[PBEsol on r2SCAN geometries] dimolybdenum nitride (Mo₂N) (space group #141), Ta interstitial migration (remark: not checked against measurements; the host's order may not be its lowest; the perfect host can distort, which makes this less sure; the whole cell distorts, so it may depend on the cell's size; a lower, rearranged form of the interstitial may be missing): relative energy of the true interstitial configuration, referenced to the most stable configuration with the atom on a host site = 0.40 eV
[DFT-r2SCAN] divanadium nitride (V₂N) (space group #162), W interstitial migration (remark: not checked against measurements): relative energy of the true interstitial configuration, referenced to the most stable configuration with the atom on a host site = 0.67 eV
[DFT-r2SCAN] VN (space group P-6m2), Ru migration by the interstitial mechanism (remark: not checked against measurements): relative energy of the true interstitial configuration, referenced to the most stable configuration with the atom on a host site = 0.40 eV
[optB86b-vdW on r2SCAN geometries] zirconium(III) nitride (ZrN) (space group #225), Si interstitial migration (remark: not checked against measurements): relative energy of the true interstitial configuration, referenced to the most stable configuration with the atom on a host site = 1.58 eV
[DFT-r2SCAN] Ti5Si3 (space group P63/mcm), Mo migration by the interstitial mechanism (remark: not checked against measurements; a lower, disordered structure isn't counted): relative energy of the true interstitial configuration, referenced to the most stable configuration with the atom on a host site = 0.11 eV